{"compound": "Hg₄BeS₄Te", "space_group": "Imm2, orthorhombic", "method": "GGA-PBEsol", "volume per atom [Å³ per atom]": 24}
{"compound": "AlSi₂HS", "space_group": "P3m1, trigonal", "method": "rev-vdW-DF2", "volume per atom [Å³ per atom]": 19}
{"compound": "Li2CaGeSe2S2", "space_group": "Fmm2", "method": "r²SCAN", "volume per atom [Å³ per atom]": 21}
{"compound": "Mo₄SSe₅Te₂", "space_group": "Pm, monoclinic", "method": "rVV10", "volume per atom [Å³ per atom]": 22}